DFT results

Crystal & Symmetry & System & Functional & Remark & Lowest principal value of the elastic dipole (positive if it expands the crystal) (charge +1, Fermi level at the valence band top) [eV] & Middle principal value of the elastic dipole (positive if it expands the crystal) (charge +1, Fermi level at the valence band top) [eV] & Highest principal value of the elastic dipole (positive if it expands the crystal) (charge +1, Fermi level at the valence band top) [eV] \\
\hline
zinc-blende CdTe & F-43m & interstitial H, in its lowest form at each charge & DFT-r2SCAN & not checked against measurements & 5.1 & 5.1 & 6.0 \\